{"compound": "BaCaCuSb2", "space_group": "Cmc21", "method": "r2SCAN+rVV10", "interband ε2 (0.5 eV)": 22, "interband ε2 (0.75 eV)": 13, "interband ε2 (1 eV)": 7.2, "interband ε2 (1.25 eV)": 3.8, "interband ε2 (1.5 eV)": 4.1, "interband ε2 (2 eV)": 6.1}
{"compound": "Hf2Ni2Ga", "space_group": "P4/mbm", "method": "DFT (r2SCAN)", "interband ε2 (3 eV)": 16, "interband ε2 (5 eV)": 10}
{"compound": "ZrIrZn2", "space_group": "#59", "method": "DFT (r2SCAN)", "interband ε2 (3 eV)": 16, "interband ε2 (5 eV)": 13}
{"compound": "TaRhGa2", "space_group": "#123", "method": "DFT (r2SCAN)", "interband ε2 (0.5 eV)": 27, "interband ε2 (0.75 eV)": 31, "interband ε2 (1 eV)": 37, "interband ε2 (1.25 eV)": 34, "interband ε2 (1.5 eV)": 29, "interband ε2 (2 eV)": 21}
{"compound": "Ru2Si", "space_group": "Pnma", "method": "DFT (r2SCAN)", "interband ε2 (3 eV)": 20, "interband ε2 (5 eV)": 8.8}
{"compound": "Y6Sn2TeSe3", "space_group": "C2/m", "method": "r2SCAN+rVV10", "interband ε2 (0.5 eV)": 13, "interband ε2 (0.75 eV)": 11, "interband ε2 (1 eV)": 9.2, "interband ε2 (1.25 eV)": 9.9, "interband ε2 (1.5 eV)": 9.2, "interband ε2 (2 eV)": 9.8}
{"compound": "Mg3Ni4P4", "space_group": "#71", "method": "DFT (r2SCAN)", "interband ε2 (0.5 eV)": 26, "interband ε2 (0.75 eV)": 14, "interband ε2 (1 eV)": 16, "interband ε2 (1.25 eV)": 11, "interband ε2 (1.5 eV)": 13, "interband ε2 (2 eV)": 16}
{"compound": "YPdGa", "space_group": "#187", "method": "DFT (r2SCAN)", "interband ε2 (3 eV)": 4.7, "interband ε2 (5 eV)": 7.5}
{"compound": "BaRh5Si3", "space_group": "#63", "method": "DFT (r2SCAN)", "interband ε2 (0.5 eV)": 74, "interband ε2 (0.75 eV)": 56, "interband ε2 (1 eV)": 40, "interband ε2 (1.25 eV)": 30, "interband ε2 (1.5 eV)": 22, "interband ε2 (2 eV)": 20}
{"compound": "TaCoRuIn", "space_group": "#216", "method": "DFT (r2SCAN)", "interband ε2 (3 eV)": 31, "interband ε2 (5 eV)": 10}
{"compound": "Cu2AgZn", "space_group": "#59", "method": "DFT (r2SCAN)", "interband ε2 (0.5 eV)": 19, "interband ε2 (0.75 eV)": 15, "interband ε2 (1 eV)": 20, "interband ε2 (1.25 eV)": 24, "interband ε2 (1.5 eV)": 19, "interband ε2 (2 eV)": 5.1}
{"compound": "Y6Si5", "space_group": "#72", "method": "DFT (r2SCAN)", "interband ε2 (3 eV)": 12, "interband ε2 (5 eV)": 8.4}
{"compound": "CaRhGe", "space_group": "#14", "method": "DFT (r2SCAN)", "interband ε2 (3 eV)": 11, "interband ε2 (5 eV)": 5.1}
{"compound": "YPt7", "space_group": "Fm-3m", "method": "DFT (r2SCAN)", "interband ε2 (3 eV)": 13, "interband ε2 (5 eV)": 7.9}
{"compound": "VWB3", "space_group": "Cmcm", "method": "DFT (r2SCAN)", "interband ε2 (0.5 eV)": 109, "interband ε2 (0.75 eV)": 76, "interband ε2 (1 eV)": 54, "interband ε2 (1.25 eV)": 35, "interband ε2 (1.5 eV)": 28, "interband ε2 (2 eV)": 21}
{"compound": "Ra5HO4", "space_group": "#12", "method": "DFT (r2SCAN)", "interband ε2 (0.5 eV)": 5.2, "interband ε2 (0.75 eV)": 3.4, "interband ε2 (1 eV)": 1.7, "interband ε2 (1.25 eV)": 1.0, "interband ε2 (1.5 eV)": 0.58, "interband ε2 (2 eV)": 0.16}
{"compound": "La6Al2CO", "space_group": "#225", "method": "DFT (r2SCAN)", "interband ε2 (0.5 eV)": 3.4, "interband ε2 (0.75 eV)": 19, "interband ε2 (1 eV)": 21, "interband ε2 (1.25 eV)": 28, "interband ε2 (1.5 eV)": 36, "interband ε2 (2 eV)": 17}
{"compound": "Zr2PdZn2", "space_group": "#127", "method": "DFT (r2SCAN)", "interband ε2 (0.5 eV)": 52, "interband ε2 (0.75 eV)": 48, "interband ε2 (1 eV)": 29, "interband ε2 (1.25 eV)": 25, "interband ε2 (1.5 eV)": 24, "interband ε2 (2 eV)": 20}
{"compound": "Ir3Te2Se4", "space_group": "#12", "method": "DFT (r2SCAN)", "interband ε2 (3 eV)": 21, "interband ε2 (5 eV)": 9.1}
{"compound": "CaIn6Ga", "space_group": "#123", "method": "DFT (r2SCAN)", "interband ε2 (3 eV)": 6.5, "interband ε2 (5 eV)": 2.3}
{"compound": "CaMgZn11", "space_group": "#12", "method": "DFT (r2SCAN)", "interband ε2 (3 eV)": 11, "interband ε2 (5 eV)": 3.1}
{"compound": "Ca3Al2Ge2", "space_group": "#12", "method": "DFT (r2SCAN)", "interband ε2 (3 eV)": 13, "interband ε2 (5 eV)": 6.2}
{"compound": "Ta11Ru", "space_group": "#71", "method": "DFT (r2SCAN)", "interband ε2 (0.5 eV)": 89, "interband ε2 (0.75 eV)": 41, "interband ε2 (1 eV)": 23, "interband ε2 (1.25 eV)": 19, "interband ε2 (1.5 eV)": 20, "interband ε2 (2 eV)": 17}
{"compound": "LaMgPd4", "space_group": "F-43m", "method": "DFT (r2SCAN)", "interband ε2 (0.5 eV)": 49, "interband ε2 (0.75 eV)": 39, "interband ε2 (1 eV)": 36, "interband ε2 (1.25 eV)": 38, "interband ε2 (1.5 eV)": 26, "interband ε2 (2 eV)": 22}
{"compound": "CaCuZnSn2", "space_group": "#119", "method": "DFT (r2SCAN)", "interband ε2 (3 eV)": 18, "interband ε2 (5 eV)": 6.4}
{"compound": "Ag4AuSn", "space_group": "#38", "method": "DFT (r2SCAN)", "interband ε2 (3 eV)": 6.7, "interband ε2 (5 eV)": 4.3}
{"compound": "LaCu2GaAl", "space_group": "P4/nmm", "method": "DFT (r2SCAN)", "interband ε2 (0.5 eV)": 67, "interband ε2 (0.75 eV)": 42, "interband ε2 (1 eV)": 33, "interband ε2 (1.25 eV)": 24, "interband ε2 (1.5 eV)": 17, "interband ε2 (2 eV)": 13}
{"compound": "Pd7O8", "space_group": "#200", "method": "DFT (r2SCAN)", "interband ε2 (0.5 eV)": 6.5, "interband ε2 (0.75 eV)": 15, "interband ε2 (1 eV)": 7.2, "interband ε2 (1.25 eV)": 9.9, "interband ε2 (1.5 eV)": 13, "interband ε2 (2 eV)": 18}
{"compound": "ZrCu3Zn2", "space_group": "#194", "method": "DFT (r2SCAN)", "interband ε2 (3 eV)": 12, "interband ε2 (5 eV)": 7.7}
{"compound": "Sr2PdPt", "space_group": "#123", "method": "DFT (r2SCAN)", "interband ε2 (3 eV)": 7.2, "interband ε2 (5 eV)": 3.9}
{"compound": "IrAg2Zn8", "space_group": "#71", "method": "DFT (r2SCAN)", "interband ε2 (3 eV)": 16, "interband ε2 (5 eV)": 6.1}
{"compound": "LaY2Mg", "space_group": "#123", "method": "DFT (r2SCAN)", "interband ε2 (0.5 eV)": 37, "interband ε2 (0.75 eV)": 32, "interband ε2 (1 eV)": 37, "interband ε2 (1.25 eV)": 29, "interband ε2 (1.5 eV)": 23, "interband ε2 (2 eV)": 21}